DFT results

formula, space group, case, method, result
KLaHf₂O₆, Amm2, P = 7.5 GPa, PBEsol, distance from potassium to the furthest atom in its first coordination sphere 3.052 Å; relative volume variation -4.153 %
KAuCl4, P21/c, +1.6% uniaxial strain along [010], r²SCAN, distance from potassium to the furthest atom in its first coordination sphere 3.558 Å
K₂SnAs₂, Ibam, uniaxial [010] strain of +0.8%, HSE06, distance from potassium to the furthest atom in its first coordination sphere 4.162 Å; average strain perpendicular to the loading direction -0.263 %